* Gd2(CN2)NI (Cmmm): DFT-r2SCAN magnetization M 0.00 μB/atom
* Sr2CdIn3 (P3m1): r2SCAN+rVV10 magnetization M 0.00 μB/atom
* Pt5P2 (C2/c): DFT-r2SCAN magnetization M 0.00 μB/atom
* Y3MoO6 (R-3): DFT-HSE06 magnetization M 0.00 μB/atom
* BaCu4O4 (P4/nbm): DFT-r2SCAN (remark: the magnetic order is undecided) magnetization M 0.22 μB/atom
* ScTi3N4 (Cmmm): DFT (LDA) magnetization M 0.00 μB/atom
* Nb5ZnSb2 (I4/mcm): DFT-r2SCAN magnetization M 0.00 μB/atom
* pyrochlore Lu2Zr2O7 (Fd-3m): DFT-HSE06 magnetization M 0.00 μB/atom